Calculated properties

1. baddeleyite-type hafnium oxide, pair made of lithium at an interstitial site and silicon at the hafnium position, charge 0, spin 1/2, about C1 symmetry, nucleus: Hf with 7 O at 2.04 to 2.24 Å, 3.37 Å from the atom with the most spin: DFT-HSE06 (remark: this charge is never the stable one; the isotropic part lacks core polarization) ¹⁷⁷Hf principal hyperfine coupling constant (smallest in magnitude) 11.9 MHz, ¹⁷⁷Hf A-tensor eigenvalue of intermediate magnitude 12.2 MHz, largest-magnitude principal value of the ¹⁷⁷Hf hyperfine tensor 14.9 MHz